First-principles data

Q: What does HSE06 ΔSCF on r2SCAN+rVV10 geometries give for an O atom (in C2H5O2; bonded to C, and to Si of the surface) of reacted acetic acid (turned into C2H5O2 (with H from the slab, on Si)) on dimerized (100) surface of Si0.5Ge0.5 with (2×1) periodicity and one hydrogen atom adsorbed on each dimer atom (adsorbate coverage of 0.82 per nm²) (remark: one random arrangement of the alloy; other products may be lower)?
A: The oxygen 1s ionisation energy referred to the adsorbate-free surface's vacuum level after calibration against a single measured line is 536.36 eV.

Q: What does ωB97M-V//ωB97X-D3(BJ) give for the gas-phase dissociative ionization e⁻ + HfBr2 → HfBr + Br⁺ + 2 e⁻ (remark: not checked against measurements; includes a large, rough spin-orbit shift; spin-contaminated)?
A: The thermodynamic energy threshold E_thr at 0 K is 16.24 eV.

Task: estimate the r2SCAN-D4//ωB97X-D3(BJ) result for dissociative electron attachment to gas-phase CFClBrI yielding CFClI⁻ + Br (remark: not checked against measurements).
Answer: thermodynamic energy threshold E_thr at 0 K 0.09 eV

Task: estimate the RPBE//rev-vdW-DF2 result for cyclo[C(CHCH3)CHCHCHCH] adsorbed on Al-terminated RuAl(100) precovered with 7.4 Al per nm² (periodic surface cell of 1.07 square nanometres) (remark: the same calculation in rev-vdW-DF2 missed its lab check on clean surfaces; an adsorbed state may be short-lived).
Answer: adsorption energy E_ads (negative = bound) -0.55 eV and change in adsorption energy relative to the clean surface (positive = weaker binding) 0.85 eV